| crystal | space group | system | theory | remark | result |
|---|---|---|---|---|---|
| cubic Dy₂O₃ | Ia3̄ | substitutional copper impurity at the dysprosium site, lattice site of multiplicity 8 and Wyckoff letter a, bonded to 6 O, bond lengths averaging 2.28 Å | DD-RSH-CAM | - | d_min(Cu–O), q = -1 2.07 angstrom; off-center distance of the Cu dopant, charge state -1 0.00 angstrom; d_min(Cu–O), q = -2 2.14 angstrom; off-center distance of the Cu dopant, charge state -2 0.58 angstrom |
| HfSiO4 | I41/amd | interstitial Cu | r²SCAN | this charge state isn't settled | d_min(Cu–O), q = -3 1.96 angstrom; d_min(Cu–O), q = -4 1.94 angstrom; d_min(Cu–O), q = -5 1.93 angstrom |
| orthorhombic MgZnO₂ | Pmc2₁ | substitutional copper impurity at the zinc site, atomically ordered alloy | r²SCAN | - | d_min(Cu–O), q = +1 1.91 angstrom; off-center distance of the Cu dopant, charge state +1 0.07 angstrom; d_min(Cu–O), q = 0 1.92 angstrom; off-center distance of the Cu dopant, charge state 0 0.06 angstrom; d_min(Cu–O), q = -1 2.04 angstrom; off-center distance of the Cu dopant, charge state -1 0.10 angstrom |